formula & symmetry & system & theory & remark & result \\
\hline
Cu3ZnAl2 & Imma & -1.2% biaxial strain in the (001) plane & r²SCAN & - & distance from Zn to its farthest first-shell neighbor 2.562 angstrom; lattice strain Δd/d$_0$ of the (001) planes 0.720 % \\
Zn2LaAuTe4 & P2/m & at 3 GPa & r²SCAN & doubtful: the cell's symmetry or starting geometry may have kept it from a lower structure & distance from Zn to its farthest first-shell neighbor 2.875 angstrom; ΔV/V -6.198 % \\
orthorhombic Hg$_3$ZnS$_2$Se$_2$ & Cmm2, No. 35 & - & r²SCAN & - & distance from Zn to its farthest first-shell neighbor 2.477 angstrom \\
monoclinic MgZnO$_2$ & Cm, No. 8 & (001)-plane biaxial strain: -1.6% & r²SCAN & - & distance from Zn to its farthest first-shell neighbor 1.991 angstrom; lattice strain Δd/d$_0$ of the (001) planes 1.691 % \\
monoclinic ZnCdSn$_4$O$_6$ & Pm, No. 6 & pressurized to 2.5 GPa & r²SCAN & - & distance from Zn to its farthest first-shell neighbor 2.068 angstrom; ΔV/V -7.651 % \\
orthorhombic Zn$_7$Cu & Fmmm, No. 69 & (010)-plane biaxial strain: -1.5% & r²SCAN & - & distance from Zn to its farthest first-shell neighbor 2.819 angstrom; lattice strain Δd/d$_0$ of the (010) planes 1.835 % \\
orthorhombic CaZnO$_2$ & Pmmn, No. 59 & - & PBEsol & - & distance from Zn to its farthest first-shell neighbor 2.331 angstrom \\
Zn3SeTe2 & C222 & - & HSE06 & - & distance from Zn to its farthest first-shell neighbor 2.687 angstrom \\
orthorhombic BaCuZn$_2$ & Cmcm, No. 63 & -0.75% strain applied along the [100] axis & r²SCAN & - & distance from Zn to its farthest first-shell neighbor 2.778 angstrom; mean lateral strain ε$_{lat}$ 0.236 % \\
C5H12Cl2N4OZn & P-1 & at 1.5 GPa & r²SCAN+D3(BJ) & - & distance from Zn to its farthest first-shell neighbor 2.267 angstrom; ΔV/V -8.773 % \\
Ti2FeIr2PdZnGa & #24 & - & PBEsol & - & distance from Zn to its farthest first-shell neighbor 3.359 angstrom \\
monoclinic LaYAg$_3$Zn & Cm, No. 8 & (100)-plane biaxial strain: +1% & r²SCAN & - & distance from Zn to its farthest first-shell neighbor 2.848 angstrom; lattice strain Δd/d$_0$ of the (100) planes -1.174 % \\
SnZnAg2STe3 & Cm & (001)-plane biaxial strain: -1% & PBEsol & - & distance from Zn to its farthest first-shell neighbor 2.667 angstrom; lattice strain Δd/d$_0$ of the (001) planes 1.337 % \\
monoclinic Mg$_2$HgZnS$_4$ & Cm, No. 8 & (010)-plane biaxial strain: -1.5% & HSE06 & - & distance from Zn to its farthest first-shell neighbor 2.380 angstrom; lattice strain Δd/d$_0$ of the (010) planes 1.397 % \\
orthorhombic MgCd$_4$Zn$_2$Te$_7$ & Imm2, No. 44 & -1% strain applied along the [100] axis & r²SCAN & - & distance from Zn to its farthest first-shell neighbor 2.689 angstrom; mean lateral strain ε$_{lat}$ 0.314 % \\
triclinic Cu$_2$ZnSnSSe$_3$ & P1, No. 1 & -0.5% strain applied along the [001] axis & r²SCAN & - & distance from Zn to its farthest first-shell neighbor 2.470 angstrom; mean lateral strain ε$_{lat}$ 0.153 % \\